Simulation summary

Formula; Symmetry; System; Functional; Remark; Result
CHCCHCHC adsorbed on Si-terminated C49-TiSi2(021) (axes a < c < b); -; -; rev-vdW-DF2; -; "shortest C-Si distance (adsorbate C, surface Si) 1.87 Å; shortest C-Ti distance (adsorbate C, surface Ti) 2.26 Å; max. C-C bond length (adsorbate) 1.46 Å; length of the C–H bond in the adsorbed state 1.09 Å"
the aqueous cleavage of the Ge-H bond of Ge(SiH3)F2-H (a cluster model of SiGe) by OH⁻; -; 3 further explicit waters, etchant at 1 mol/L, associative path; DLPNO-CCSD(T)/CBS//B3LYP-D4 plus ωB97M-V/SMD solvation; "this method missed its lab check; no saddle was found, so a constrained structure stands in for it"; "free energy of TS1 (Ge–O formation with H transfer) relative to the isolated reactants at 25 °C 35.5 kJ mol⁻¹; ΔG(isolated reactants → transition state 2) for cleavage of the Ge–H bond at 25 °C 90.0 kJ mol⁻¹"
low-density a-InGaZnO₄ (ρ = 5.24 g/cm³); -; "Ga atom (bonded to 4 O; 3.91 Å from the defect) at an O vacancy holding two H (charge 0; as two H on metals; the missing O was bonded to 2 In and 1 Ga; nearest metals Ga at 1.8 Å, In at 2.3 Å, In at 2.4 Å, Ga at 3.2 Å and Ga at 3.4 Å)"; r2SCAN meta-GGA; "such values missed their lab check; a learned potential made the glass"; "⁷¹Ga NMR quadrupolar coupling parameter C_Q 14.6 MHz; quadrupolar asymmetry 0.69"
monoclinic HfO₂; P2₁/c; interstitial oxygen neighboring silicon incorporated on the hafnium sublattice, charge +1, spin 1/2, about C1 symmetry, nucleus: O with 1 O at 1.32 Å, 1 Si at 1.83 Å and 1 Hf at 2.68 Å, part of the defect and with the most spin; PBEsol on HSE06 geometries; the sign means little, as η is near 1; ¹⁷O quadrupolar coupling constant C_Q 10.6 MHz
gaseous IrClBr; -; name: bromochloroiridium; ωB97M-V//ωB97X-D3(BJ); -; "Ir 5d AO contribution to the excess-electron MO (optimized anion) 93 %; r_rms (added-electron orbital, anion at its optimized geometry) 1.2 Å"
gaseous P(NMe2)2; -; name: bis(dimethylamido)phosphorus; binary-encounter-Bethe (BEB) theory on Hartree-Fock orbitals with an ωB97M-V threshold; not checked against measurements; "k_ion (Maxwellian electrons, k_BT = 2 eV) 1.3e-15 m³/s; k_ion (Maxwellian electrons, k_BT = 3 eV) 6.3e-15 m³/s; k_ion (Maxwellian electrons, k_BT = 5 eV) 3e-14 m³/s; k_ion (Maxwellian electrons, k_BT = 10 eV) 1.4e-13 m³/s"
bare W(110); -; ordered monolayer of the phosphonic acid C6H7O3P (R-PO(OH)2 → RPO3* + H2, R = phenyl), 3.54 molecules per nm², 1 per cell; rev-vdW-DF2; not checked against measurements; "ΔE_rxn per molecule (vs uncoated surface + gas, negative if favourable) -3.62 eV; grafting energy per unit area from the vapour onto the ungrafted surface (negative = favourable) -12.8 eV/nm²; surface work function prior to functionalisation 5.11 eV"
step in which adsorbed Al(CH₃)₂ and adsorbed ScI₃ react to give adsorbed Al(CH₃)₂I and adsorbed ScI₂ on Al/Sc-terminated Al₃Sc(111); -; -; harmonic transition-state theory on r²SCAN+rVV10//rev-vdW-DF2; "the same calculation in rev-vdW-DF2 missed its lab check on barriers; the saddle is only one stage's, and another may be higher; the barrier may be too low, as DFT didn't follow the whole path; DFT didn't follow the whole path"; "log10 k_fwd (s⁻¹ per site, unit coverages) at 200 °C 2.0; log10 k_fwd (s⁻¹ per site, unit coverages) at 300 °C 4.0; log10 k_fwd (s⁻¹ per site, unit coverages) at 400 °C 5.5; log10 of the reverse rate constant in s⁻¹ at 300 °C, per site at unit coverages 13.1"
Ge(100)-(2×1), with one H on each dimer atom; -; "band of the C-H stretch of CH3 bonded to N (the lower in wavenumber of 2 such; 2 modes per cell) at the reacting site after the step Ge-H* + SiMe3(NMe2) → Ge-NMe2* + SiHMe3, 1.3 nm² cell"; r²SCAN+rVV10; the product may have lower forms; "position of the band's lowest-lying mode in the harmonic approximation 2897 1/cm; harmonic vibrational frequency of the band's highest mode 2929 1/cm; harmonic wavenumber for polarization perpendicular to the surface 2929 1/cm; harmonic wavenumber for an electric field parallel to the surface 2907 1/cm"
head-to-tail 90° domain boundary parallel to (011) in orthorhombic Hf₀.₇₅Zr₀.₂₅O₂ (space group Pca21); -; a twin that exchanges b and c, by the operation (-a,c,b), cations ordered with one Zr in each 12-atom cell; LDA on r²SCAN+rVV10 geometries; not checked against measurements; "γ_DW 610.2 mJ/m²; barrier to translate the whole wall by one step with each O remaining in its original cation tetrahedron 90.8 mJ/m²"
(101) surface of α-cristobalite SiO₂ with a single-silanol density of 4.9 nm⁻²; -; "C atom (in a molecule with no bond to the surface; bonded to 3 H and C; one of 3 alike) of intact adsorbed (3-aminopropyl)triethoxysilane, adsorbed at an areal density of 0.61/nm²"; PBEsol ΔSCF on r²SCAN+rVV10 geometries; its lab check passed, but had no case like this; C 1s core-level binding energy (CLBE, from the surface's pre-adsorption vacuum level, aligned to one measured peak) 290.17 eV
the gas-phase abstraction Ru(chd)(CO)3 + H → Ru(cyclo[CH2CHCHCHCHCH])(CO)3 + H2; -; chd: 1,3-cyclohexadiene; transition-state theory with Eckart tunneling on ωB97M-V//ωB97X-D3(BJ); not checked against measurements; "log₁₀ reaction probability per collision (100 °C, high-pressure limit) -4.0; log₁₀ reaction probability per collision (200 °C, high-pressure limit) -3.6; log₁₀ reaction probability per collision (300 °C, high-pressure limit) -3.3; log₁₀ reaction probability per collision (400 °C, high-pressure limit) -3.1"
the gas-phase dissociation C(OH)2 → C(OH) + OH; -; -; r²SCAN-D4//ωB97X-D3(BJ); not checked against measurements; BDE(0 K) 4.52 eV
short-circuited Pt(001)/PbTiO₃(001)/Pt(001) capacitor with a tetragonal P4mm film; -; 17 cation planes thick, ending in PbO, fcc Pt strained to fit the film, single domain, with Ba in place of all the outermost cations at its top interface, at the bottom electrode; RPBE on r²SCAN+rVV10 geometries; "the same calculation in r2SCAN+rVV10 missed its lab check; carriers spilled into the film in r2SCAN+rVV10, so barriers and fields reflect a pinned band edge, not the interface; an interface reacted; includes any change in the interface's bonding"; n-type SBH difference between polarization states (away from minus toward the electrode) 0.24 eV
MoSi2; -; step along [3-31] on the (110) surface, C11b structure, unreconstructed, one layer high, from the vicinal (3 2 -3) surface with terraces 5.6 Å wide; LDA on rescaled PBEsol geometries; the same calculation in r2SCAN+rVV10 missed its lab check; "formation energy per step-edge period 1242 meV; step formation energy β per unit length 159.4 meV/Å"
O-vacancy defect near the interface between Al₂O₃ and Al₀.₂₅Ga₀.₇₅N(0001); -; a-Al₂O₃/Al₀.₂₅Ga₀.₇₅N(000-1) N-face, interface 2, 1.1 Å into the a-Al₂O₃; r2SCAN meta-GGA; "one site in one model; a metastable level in HSE06; the glass itself may hold the carrier; the defect moves or rebonds away from this site; the same calculation in HSE06 missed its lab check"; thermodynamic charge-state transition energy (+1/0) from the valence band top of Al₀.₂₅Ga₀.₇₅N 0.97 eV
elementary step *H₂O + *O → 2 *OH on the Si-terminated (111) surface of CoSi₂; -; -; harmonic transition-state theory on RPBE//rev-vdW-DF2; "a lower minimum than the products' lies just after the saddle; no saddle, as the path falls straight to the products"; log10 of the reverse rate constant in s⁻¹ at 300 °C, per site at unit coverages 4.0
hexagonal BaZrSe₃; -; at the r2SCAN equilibrium geometry; r²SCAN + Boltzmann transport with a constant mean free path; "not checked against measurements; without dispersion, so weakly bound layers or chains may lie too far apart; its Fermi surface is small, so slight doping could change this greatly; it has a gap, or nearly one, in some functional, so may be no metal"; "transverse orbital magnetoresistance Δρ/ρ at Bλ = 100 T nm (averaged over three axes) 4.8 %; transverse orbital magnetoresistance Δρ/ρ at Bλ = 1000 T nm (averaged over three axes) 260 %; three-axis-averaged longitudinal orbital magnetoresistance at Bλ = 100 T·nm 0.44 %; three-axis-averaged longitudinal orbital magnetoresistance at Bλ = 1000 T·nm 2.1 %"
perovskite (SrTiO₃)_8 cell with 1 H inserted interstitially and Al occupying 1 of the Ti positions; -; energetically preferred among sampled configurations, mechanically free, P1 structure; DFT-LDA; not checked against measurements; calculated band gap 1.84 eV
splitting of surface-bound Co(CH₃N(CH₃)CH₂CHN(CH₃)CH₃)Cl₂ into CoCl₂ and CH₃N(CH₃)CH₂CHN(CH₃)CH₃ adsorbates on the aluminum/cobalt-terminated (110) face of CoAl; -; -; harmonic transition-state theory on rev-vdW-DF2; "this method missed its lab check on barriers; the barrier may be far too high, as the path may not begin at the reactant's lowest pose"; "log10 of the forward rate constant in s⁻¹ at 200 °C 3.5; log10 of the forward rate constant in s⁻¹ at 300 °C 5.0; log10 of the forward rate constant in s⁻¹ at 400 °C 6.1; log10 of the reverse rate constant in s⁻¹ at 300 °C, per site at unit coverages 3.2"
TiO₂ in the rutile structure with Al on 2 of the Ti sites and 1 O site left vacant in 16 formula units; -; most stable configuration found, (110)-oriented film coherently strained on IrO₂, Cm symmetry, ideal rutile axes with a ≤ b; DFT (PBEsol); "not checked against measurements; the rutile cell can't hold a distortion that may lower it; for one orientation of the dopants; undoped rutile TiO2 comes out much too soft; includes local shifts around the defects"; "average polar displacement of Ti along a 0.046 Å; polar displacement parallel to b averaged over titanium sites 0.046 Å; average Ti polar off-centering along c 0.166 Å"
alpha-GaN; -; interstitial nitrogen neighboring aluminum incorporated on the gallium sublattice, charge -1, C1 symmetry, local vibrational mode: the highest of 8; PBEsol at r²SCAN's lattice; -; harmonic vibrational wavenumber 1064 1/cm
hcp-Ru(0001) with post-deposition-annealed O, 7.9 atoms/nm² placed at random; -; configurational average (2 samples), supercell area A = 101 Å²; r2SCAN meta-GGA; -; average Ru–O bond length between deposited atoms and the substrate 2.00 Å
diamond cubic Si; Fd-3m; Ge on Si's site next to Zn on Si's site, charge -1, spin 1/2, about Cs symmetry, nucleus: Si with 4 Si at 2.36 Å, 5.91 Å from the atom with the most spin, mean of 2 alike; PBEsol on HSE06 geometries; "sensitive to the k-mesh; the isotropic part lacks core polarization"; "²⁹Si isotropic hyperfine coupling constant -6.91 MHz; ²⁹Si dipolar hyperfine coupling T (A∥ = a_iso + 2T) -1.76 MHz"